Sr$_3$Au$_2$Sn$_3$Pb in P1, no. 1, ordering with Cm symmetry, 67% of pairs unlike by PET-OMAD-S (machine-learned potential) → energy measured from that of the Cm ordering with an unlike-pair fraction of 33% -6.599 meV atom⁻¹
In3NAsSb in Cm, Cm order with 56% unlike pairs by DFT-LDA (remark: doubtful: it includes the strain energy of another functional's geometry) → energy measured from that of the Cm ordering with an unlike-pair fraction of 33% -45.51 meV atom⁻¹